{"formula": "Fe₂Mn₃Ni₃", "sg": "Pmmm", "xc": "PBEsol", "remark": "doubtful", "heat of formation [eV/atom]": 0.0}
{"formula": "SnPtTe4", "sg": "P-3m1", "xc": "LDA", "heat of formation [eV/atom]": -0.2}
{"formula": "BeZnSeTe", "sg": "P3m1", "xc": "optB88-vdW", "heat of formation [eV/atom]": -0.5}
{"formula": "Mg₁₄ZnSb", "sg": "P6̄m2", "xc": "SevenNet-l3i5 (machine-learned potential)", "heat of formation [eV/atom]": 0.0}
{"formula": "TaLiS₂", "sg": "P6₃/mmc", "xc": "PBE", "heat of formation [eV/atom]": -1.1}
{"formula": "In₂CS", "sg": "R3m", "xc": "PBEsol", "remark": "doubtful: it includes the strain energy of another functional's geometry", "heat of formation [eV/atom]": 0.3}
{"formula": "SnGeO₂", "sg": "I4mm", "xc": "SCAN", "remark": "doubtful: it includes the strain energy of another functional's geometry", "heat of formation [eV/atom]": -1.2}
{"formula": "Zn₃STe₂", "sg": "I4̄m2", "xc": "MACE-MPA-0 (machine-learned potential)", "heat of formation [eV/atom]": -0.5}
{"formula": "FeCoPtNi", "sg": "Pmmm", "xc": "LDA", "remark": "doubtful: it includes the strain energy of another functional's geometry", "heat of formation [eV/atom]": -0.1}
{"formula": "PbSnO₃", "sg": "Amm2", "xc": "PBEsol", "heat of formation [eV/atom]": -1.5}
{"formula": "TiWNb3Ru5", "sg": "Pm", "xc": "SevenNet-l3i5 (machine-learned potential)", "heat of formation [eV/atom]": -0.3}
{"formula": "InNbO4", "sg": "I-4m2", "xc": "r2SCAN+rVV10", "remark": "doubtful: it includes the strain energy of another functional's geometry", "heat of formation [eV/atom]": -2.5}
{"formula": "Sr₂HfNbO₆", "sg": "P4/mmm", "xc": "PBE", "remark": "doubtful: it includes the strain energy of another functional's geometry", "heat of formation [eV/atom]": -3.1}
{"formula": "NbO₂", "sg": "I4₁/amd", "lab value": "NbO2 (I41/a): formation enthalpy = -796.2 kJ/mol, or -2.751 eV/atom (298 K)", "xc": "rSCAN", "remark": "doubtful: it includes the strain energy of another functional's geometry", "heat of formation [eV/atom]": -2.8}
{"formula": "WSSe", "sg": "P-3m1", "xc": "rSCAN", "remark": "doubtful: it includes the strain energy of another functional's geometry", "heat of formation [eV/atom]": -0.7}
{"formula": "ScB7P8", "sg": "Pmm2", "xc": "r2SCAN+D3(BJ)", "heat of formation [eV/atom]": 0.1}